DFT results

Compound, Space group, Case, measured, Theory, Remark, Result
MoSSe, P-6m2, -, -, PBE+D3(BJ), -, V/N 18.4 Å³ per atom
FeCo3Ni3Ge, P4mm, -1.2% uniaxial strain along [100], -, PET-OMat-S (machine-learned potential), -, elastic strain energy 0.618 meV per atom; uniaxial stress (tension positive) -1.464 GPa
CdHgZn2Te4, "R3m, No. 160", (0001)-plane biaxial strain: +1.5%, -, Stillinger-Weber (force field), -, elastic strain energy 3.881 meV per atom; avg. in-plane stress (+ = tension) 1.326 GPa
rubidium graphite, "Fddd, No. 70", -, -, DFT-LDA, doubtful, electronic density of states near the Fermi level (within about 0.4 eV) 0.189 states/eV per atom
ZrC, P63/mmc, -, "ZrC (B1, Fm-3m): Young's modulus 400 GPa; ZrC (Fm-3m): shear modulus 162 GPa (298 K)", GGA-PBEsol, -, electronic density of states near the Fermi level (within about 0.2 eV) 0.105 states/eV per atom; G_VRH 64.07 GPa; polycrystalline Young's modulus (Hill) 172.2 GPa
SnWSe4, "P2/m, No. 10", P = 2 GPa, -, r2SCAN meta-GGA, -, electronic density of states near the Fermi level (within about 0.2 eV) 0.352 states/eV per atom
TaNbVN3, P3m1, -, -, SevenNet-l3i5 (machine-learned potential), -, lowest ω_opt(Γ) (< 0 if imaginary) 57.83 cm⁻¹
Ba2GdInSe5, "Cmc21, No. 36", -, -, PBE+U, -, formation energy from the elements -1.90 eV/atom
Pr2SnPb2, "P4/mbm, No. 127", -, -, GGA-PBEsol, -, ρ_calc 9.093 g/cm³; mean nearest-neighbour distance 3.109 Å; unit-cell edge length a 8.048 Å; c-axis length 4.595 Å; average distance from the Pb site to the atoms in its nearest-neighbour shell 3.007 Å
IrRhCu6, "P-6m2, No. 187", (0001)-plane biaxial strain: +1.6%, -, PET-OMat-S (machine-learned potential), -, V/N 12.8 Å³ per atom
InScO3, C2/m, -, -, GGA-PBEsol, -, harmonic average of the effective mass of holes over crystal directions 2.717 m_0
Nb3CoPd2Ge3, "Amm2, No. 38", -, -, GGA-PBE, -, calculated band gap E_g 0.00 eV
MgCuO2, "Cm, No. 8", -, -, MACE-MPA-0 (machine-learned potential), -, "G_VRH 29.13 GPa; polycrystalline Young's modulus (Hill) 80.82 GPa; Poisson's ratio (Hill) 0.387; speed of sound (longitudinal, polycrystalline) 6.176 km/s; transverse sound velocity v_t of the polycrystalline aggregate 2.650 km/s; θ_D^el 389.5 K"
Zr2Ti3N5, "R-3m, No. 166", [1-100] axis strained uniaxially by +2%, -, GGA-PBE, -, electronic density of states near the Fermi level (within about 0.2 eV) 0.420 states/eV per atom; elastic strain energy 4.523 meV per atom; uniaxial stress (tension positive) 6.983 GPa
CdZnS2, "P-4m2, No. 115", "uniaxial ε_[110] = +2%, ε_⊥ = 0", -, GGA-PBEsol, -, m_e* 0.14 m_0
MoReS2Te2, "P3m1, No. 156", (0001)-plane biaxial strain: +0.5%, -, PBE+D3(BJ), -, perpendicular strain ε_⊥ along the (0001) normal -0.492 %